Computed values

Compound, Space group, System, Theory, Remark, Result
amorphous Al2O3 surface with F at an areal density of 7.2 atoms/nm², -, "surface F atom (bonded to 2 Al; 0.2 Å above the adsorbate-free surface's top heavy atom) beside intact adsorbed SiF4, adsorbed at a surface density of 0.90 × 10¹⁴ per cm²", HSE06 ΔSCF on r2SCAN+rVV10 geometries, "its lab check passed, but had no case like this; one small patch, and a learned potential made the glass; the surface is metastable, as it has a lower form; at best metastable, as a reacted form is lower; a bond of the surface opens", "EB(F 1s) (adsorbate-free surface E_vac = 0, calibrated to one experimental line) 692.93 eV"
surface reaction BH2OC(CH3)(CHC(CH3)(O))_ads → acac_ads + BH2_ads on Mo(110), -, acac: acetylacetonate, rev-vdW-DF2, -, boron-oxygen distance in the activated complex (bond being broken) 1.97 Å; modulus of the imaginary harmonic frequency of the transition structure on a rigid slab 281 1/cm; q_Bader(ads) at the TS -2.26 e; zero-point energy correction to the forward activation energy -0.08 eV
pristine (-111) facet of m-HfO2, -, "N atom (bonded to N and O) of intact adsorbed N2O, adsorbed at a surface density of 0.76 × 10¹⁴ per cm²", r2SCAN ΔSCF on r2SCAN+rVV10 geometries, "not checked against measurements; less sure, as electrons probably drifted into a level that the hole pulls down", core-level N 1s binding-energy shift (relative to N bonded to N and O in gaseous N2O) -1.52 eV; final-state (screening) part of the N 1s shift (relative to N bonded to N and O in gaseous N2O) -2.32 eV
HfC, Fm-3m, "interstitial H, ground-state configuration, H adjacent to 1 C", DFT (r2SCAN), -, closest H-C contact 1.14 Å; separation of the hydrogen atom from the closest ideal H-neighboring carbon lattice site 1.08 Å
InGaZnO4 in the amorphous phase, -, "Ga atom (bonded to 4 O; 2.47 Å from the defect) at interstitial H (charge +1; as a hydroxyl; nearest metals In at 2.5 Å, Ga at 2.5 Å, Zn at 2.5 Å, In at 2.5 Å and In at 3.0 Å)", DFT (r2SCAN), "not checked against measurements; a learned potential made the glass; without the cell's charged background, about 0.2 eV higher per unit of positive charge; with the core hole its sign may differ", "ΔEB(Ga 1s, initial state) with respect to the pristine-film Ga average 0.31 eV; initial-state Ga 1s core-level binding energy shift relative to the same atom in the defect-free structure 0.25 eV"
gas-phase dissociation SiHMeCl → SiHCl + CH3, -, -, r2SCAN-D4//ωB97X-D3(BJ), not checked against measurements, D_0 2.59 eV
amorphous In-Ga-Zn oxide (In:Ga:Zn = 2:1:2), -, "O atom (bonded to 1 In, 1 Ga and 2 Zn at 1.90 to 2.18 Å), defect-free, quenched sample 1", HSE06 on r2SCAN geometries, such values missed their lab check; a learned potential made the glass, ¹⁷O NMR quadrupolar coupling parameter C_Q -2.88 MHz
HexSH adsorbed on amorphous SiO2 with 2.1 OSiMe3 and 2.1 OH per nm², -, "molecular adsorption, coverage 0.69 nm⁻²", ωB97M-V//r2SCAN+rVV10, "not checked against measurements; one small patch, and a learned potential made the glass; the surface is metastable, as it has a lower form", "adsorption energy, negative when adsorption is favourable -0.82 eV"
the reaction CH3C(C)CHC(C)CH3* → CH3C(C)CHCCH3* + C* on Ru(0001), -, -, harmonic transition-state theory on r2SCAN+rVV10//rev-vdW-DF2, the same calculation in rev-vdW-DF2 missed its lab check on barriers, "decadic logarithm of the forward rate coefficient in s⁻¹ at 200 °C -4.3; decadic logarithm of the forward rate coefficient in s⁻¹ at 300 °C -1.3; decadic logarithm of the forward rate coefficient in s⁻¹ at 400 °C 0.9; common logarithm of the rate constant of the back reaction in s⁻¹ per site, at 300 °C and unit coverages 1.6"
gaseous ZrBr2, -, name: zirconium dibromide, CCSD(T)//ωB97X-D3(BJ), not checked against measurements; a ground state's spin is unsure, EA_ad 1.66 eV; anion vertical detachment energy 1.67 eV
Sc-substituted polar orthorhombic Hf0.5Zr0.5O2 with Sc on 6.25% of cation sites and 1.56% of the O sites vacant to compensate it, -, "(111) film, in-plane biaxial strain +1%, a single quasi-random Hf15Zr15Sc2O63 configuration, best (lowest) unconstrained path found for reversing P in 32 f.u.", HSE06 on r2SCAN+rVV10 geometries, not checked against measurements, ferroelectric switching barrier 44.5 meV per formula unit
the gas-phase reaction Sc(OEt)3 → Sc(OEt)2 + OEt, -, -, ωB97M-V//PBE0-D3(BJ), not checked against measurements, bond-breaking enthalpy at 298 K 467.4 kJ/mol; G(products) − G(reactants) at 298 K and 1 bar 420 kJ/mol; G(products) − G(reactants) at 500 K and 1 bar 384 kJ/mol; G(products) − G(reactants) at 700 K and 1 bar 348 kJ/mol
SiO2/4H-SiC stack with (0001) and (000-1) interfaces (model 3), -, O atom (bonded to 2 Si at 1.57 to 1.58 Å with an angle of 156°; 3.8 Å from the defect's centre; 2.8 Å into the amorphous SiO2 from the interface at the Si face (0001) of 4H-SiC) at a Si dangling bond (backed by three C) with added F (charge 0; 0.1 Å into the amorphous SiO2 from the interface at the Si face (0001) of 4H-SiC) in a stack, HSE06 ΔSCF, atoms' shifts narrowly missed their lab check; one small model of the interface, "O 1s core-electron binding energy shift (ΔCEBE), zeroed at the interior average of the amorphous SiO2 film without the defect -0.54 eV"
ZnF2(110) surface, -, "reaction Zn(PMe3)* + 2 F* → Zn vacancy + ZnF2(PMe3)(g) at a top Zn atom (originally bonded to 5 F), in-plane supercell area: 1.65 nm2", RPBE//r2SCAN+rVV10, not checked against measurements, desorption energy (E_des) of the etch product 1.90 eV
the gas-phase reaction BiH2(NCO) → BiH2 + NCO, -, -, a collision-limit estimate on PBE0-D3(BJ), not checked against measurements, "maximum possible log10 k∞ at 200 °C, k∞ in s⁻¹ -13.3; maximum possible log10 k∞ at 300 °C, k∞ in s⁻¹ -7.9; maximum possible log10 k∞ at 400 °C, k∞ in s⁻¹ -4.1"
shorted capacitor of wurtzite Al0.67Sc0.33N (0001) on Pt(111) and under Ti-ended TiN(111), -, "8 cation planes thick, ordered alloy with zigzag chains of the rarer cation, fcc Pt and rock-salt TiN strained to fit the film, abrupt single-domain model, polarized away from the top interface", spin-polarized r2SCAN+rVV10 on geometries relaxed without spin, the same calculation in HSE06 missed its lab check; the top electrode is strained by up to 5.6%, Schottky barrier for electrons ΦBn (P away from the contact) 0.70 eV; electron Schottky barrier height with polarization pointing toward the interface 2.25 eV; Φp (P pointing away from the interface) 2.72 eV; EF − EV at the interface that the polarisation points towards 1.17 eV
amorphous indium gallium oxide with an atomic In:Ga ratio of 3:1, -, "O atom (neighbours In at 2.05 Å (which has 5 O), In at 2.09 Å (6 O), In at 2.25 Å (6 O), In at 2.47 Å (6 O)), quenched structure 1 without defects, reorganized into a lower-energy form, spectrum broadened by 1 eV, energy scale aligned using the measured ZnO peak", LAK with a full core hole on r2SCAN geometries, such values missed their lab check; a learned potential made the glass, O K-edge absorption onset at a cross section of 0.25 Mb 531.42 eV; O K-edge XAS centroid (528–548 eV) 538.39 eV; O K-edge NEXAFS peak position (1st of 3) 533.1 eV; photon energy of O K-edge absorption peak 2 of 3 537.4 eV; O K-edge XANES peak position (peak 3 of 3) 540.7 eV
Ag substituting for Sn in free-standing monolayer SnO, -, -, r2SCAN+rVV10, such values missed their lab check, transition level ε(2−/−) measured from the VBM 3.72 eV; transition level ε(2−/−) measured down from the CBM -0.30 eV; ε(-1/-2) − E_vac -2.13 eV
O vacancy with added 2 F near the interface of Si4O5N2 on Si(001), -, 0.3 Å into the a-Si4O5N2 from interface 1, HISS, one site in one model; not checked against measurements, "passivation energy E_pass vs. molecular F2 (EF = Ev + Eg/2 of Si, exothermic if negative) -8.83 eV; passivation reaction energy (negative if exothermic) from 2 HF, releasing H2 (Fermi level at mid-gap of Si) -2.75 eV"
gas-phase dissociation WMe → W + CH3, -, -, PBE0-D3(BJ)//ωB97X-D3(BJ), not checked against measurements; a ground state's spin is unsure, D_0 2.65 eV
gas-phase reaction TiCp(OMe)3 + HF → TiCpF(OMe)2 + MeOH, -, -, ωB97M-V//PBE0-D3(BJ), not checked against measurements; the reactants first form a complex; the barrier from the reactants' complex may be much higher, "Δ‡H (one step, 298 K, from separated reactants) -16.1 kJ/mol; Gibbs free energy of activation at 298 K and 1 bar (one step, relative to separated reactants) 33 kJ/mol; Gibbs free energy of activation at 500 K and 1 bar (one step, relative to separated reactants) 66 kJ/mol; Gibbs free energy of activation at 700 K and 1 bar (one step, relative to separated reactants) 99 kJ/mol"
gaseous PtS, -, name: platinum monosulfide, PBE0-D3(BJ)//ωB97X-D3(BJ), "not checked against measurements; includes a large, rough spin-orbit shift", VEA 2.06 eV; EA_ad 2.08 eV; anion vertical detachment energy 2.14 eV
intermediate in the aqueous cleavage of the Ge-O bond of Ge(OH)3-OSiH3 (a cluster model of SiGe's oxide) by Cl⁻, -, "3 further explicit waters, etchant at 1 mol/L, associative path; at this point: adduct", B3LYP-D4/C-PCM, -, internuclear distance of the scissile Ge–O bond to the leaving group 1.852 Å; Ge-Cl bond length (entering group) 2.514 Å; angle between the newly bound group and the leaving group at the reaction center 175 degrees
the gas-phase dissociative ionization e⁻ + GeF4(NCMe) → GeF3(NCMe)⁺ + F + 2 e⁻, -, NCMe: acetonitrile, ωB97M-V//ωB97X-D3(BJ), not checked against measurements, minimum energy thermochemically required for the reaction at 0 K 11.98 eV